The reaction O-H* + Ru(EtCp)2 → O-Ru(EtCp)* + EtCpH (Ru(EtCp)2 = bis(ethylcyclopentadienyl)ruthenium) at a full inhibitor layer of 1,3-diisopropylimidazol-2-ylidene (bound by IiPr + H* → C9H17N2*; 0.7 per nm²) on amorphous SiO2 with 4.1 OH per nm² (1.45 nm² cell) was studied in r2SCAN+rVV10 (remark: one patch of a glass that a learned potential made; the slab has a lower form), where its transition-state H–C distance (reacting atoms) equals 1.33 Å, its transition-state Ru–O distance (reacting atoms) equals 2.13 Å, its transition-state O–H distance (reacting atoms) equals 1.25 Å, its shortest reacting Ru–C bond distance in the transition-state structure, of 5 equals 2.27 Å and its reacting Ru-C distance at the transition state, longest of 5 equals 3.10 Å.